First-principles data

TiN (100), bare, reaction RuO4 → RuO3* + O* at a full inhibitor layer of (dimethylamino)dimethyl(octyl)silane (bound by SiMe2(nOct)(NMe2) → SiC12H28N* + ½ H2; 1.1 per nm²), 1.78 nm² cell
functional: rev-vdW-DF2//r2SCAN+rVV10
remark: not checked against measurements; other bonds change too
reaction energy (from the separated reactants to the adsorbed products): -7.42 eV

bare (111) face of copper, HfCl4 adsorbed on a full inhibitor layer of butylsilane (bound by SiH3(nBu) → SiC4H11* + ½ H2; 6.1 per nm²), less one molecule per cell,, 1.48 nm² cell, gas at 10 Pa
functional: transition-state theory on optB88-vdW//r2SCAN+rVV10
remark: not checked against measurements; with estimated vibrations
log10 of the equilibrium fractional coverage by the intact molecule, ignoring reactions (250 °C): -7.2

methylated amorphous SiO2 (a model of SiOCH), with 2.8 Si-CH3 and 1.4 OH per nm², carrying the product of O-H* + Ru(dmpd)2 → O-Ru(dmpd)* + Hdmpd, reaction Ru(dmpd)* + H2 → RuH(dmpd)* + H* (with that H on an atom that held the fragment), 1.45 nm² cell, gas at 10 Pa
functional: transition-state theory on optB88-vdW//r2SCAN+rVV10
remark: not checked against measurements; one patch of a glass that a learned potential made; the precursor's own reaction is doubtful; the slab may have a lower form
log10 of the rate constant of the reaction from the adsorbed state in s⁻¹ (250 °C): 2.6

bare (110) face of tungsten, reaction [C4H9S]* + Hf(OiPr)4 → OiPr* + [C4H9S]Hf(OiPr)3 (Hf(OiPr)4 = tetraisopropoxohafnium) at a full inhibitor layer of butanethiol (bound by BuSH → C4H9S* + ½ H2; 6.1 per nm²), 1.48 nm² cell, gas at 10 Pa
functional: transition-state theory on rev-vdW-DF2//r2SCAN+rVV10
remark: not checked against measurements; a surface atom is drawn up, over an unknown barrier; an inhibitor lifts off the surface, over an unknown barrier; from a constrained structure, not a true saddle; with estimated vibrations
log10 of the rate constant of the reaction from the adsorbed state in s⁻¹ (250 °C): -84.5

amorphous HfO2 surface with an OH density of 6.7 nm⁻², reaction O-H* + HfCl4 → O-HfCl3* + HCl at a full inhibitor layer of benzotriazole (bound by benzotriazole + OH* → C6H4N3* + H2O; 4.2 per nm²), less one molecule per cell,, 1.19 nm² cell
functional: ωB97M-V//r2SCAN+rVV10
remark: not checked against measurements; an unconfirmed saddle; one patch of a glass that a learned potential made
transition-state energy (relative to the separated reactants): -0.34 eV
activation barrier (from the adsorbed state): 0.97 eV
shift of the transition-state energy by the inhibitor (inhibited less uninhibited surface, each at its best site): 1.27 eV

amorphous Si3N4 with 4.3 NH2 and 4.3 NH per nm², carrying the product of N-H* + MoCp2H2 → N-MoH2(C5H5)* + CpH, reaction MoH2(C5H5)* + H2 → MoH3* + CpH, 1.16 nm² cell
functional: rev-vdW-DF2//r2SCAN+rVV10
remark: not checked against measurements; a lower path may exist; includes a rearrangement of the surface; its edge-sharing tetrahedra may be unusually reactive; one patch of a glass that a learned potential made; the slab has a lower form
activation barrier (from the adsorbed state): 0.56 eV

bare (0001) face of ruthenium, reaction SiH(NMe2)3 → Si(NMe2)3* + H* (SiH(NMe2)3 = tris(dimethylamino)silane) at a full inhibitor layer of butanethiol (bound by BuSH → C4H9S* + ½ H2; 5.7 per nm²), less one molecule per cell,, 1.57 nm² cell, gas at 10 Pa
functional: transition-state theory on optB88-vdW//r2SCAN+rVV10
remark: not checked against measurements; a higher saddle may lie on the way; with estimated vibrations
Arrhenius activation energy of the reaction from the adsorbed state (250 °C): 3.05 eV
log10 of the rate constant of the reaction from the adsorbed state in s⁻¹ (250 °C): -19.0
log10 of the reverse rate constant in s⁻¹ (250 °C): 5.0
log10 of the reaction probability per collision (250 °C): -30.5

bare Mo(110), MoCl5 adsorbed on a full inhibitor layer of benzoic acid (bound by PhCOOH → C7H5O2* + ½ H2; 2.0 per nm²), 1.54 nm² cell
functional: optB88-vdW//r2SCAN+rVV10
remark: not checked against measurements
molecular adsorption energy (negative if bound): -2.14 eV